With HSE06, we obtain for Ba12HfO8(O2)6 (I4/mmm) a theoretical direct gap E_g^dir of 3.37 eV and a theoretical energy gap including spin-orbit interaction of 3.09 eV. With r²SCAN, we obtain for Sc2HfTaOs4 (10-11) (R-3m) a WF of 3.41 eV. With r²SCAN+U, we obtain for Ca3MoO6 (R-3c) a formation energy per atom of -2.87 eV per atom. With derived from HSE06, and from the study of doping limits (r²SCAN+rVV10, against HSE06's band edges), we obtain for ZnTiN2 (Pmc21) a width of the Fermi-level window between the doping limits of -0.05 eV. Calculations on the (010) surface of SmTaO4 (C2/c) (against: SiC) with HSE06, as a correction to r²SCAN (remark: 4f levels left out) yield an IP_HSE06 of 8.35 eV and an E_vac − E_C (HSE06) of 2.67 eV. Calculations on CuGaSnSeS3 (C2/m) with HSE06 yield a volume per atom of 20.1 Å3/atom. With r²SCAN, we obtain for CaCoSi2 (010) (Cmcm) (remark: on the first side of (010), with the saddle 0.13 eV below the gas) an energy barrier for dissociating gaseous NH3 on the surface (r²SCAN) of 0.00 eV. Calculations on CrNb4V2SiO20 (P-4) with r²SCAN yield a bulk modulus of 46 GPa.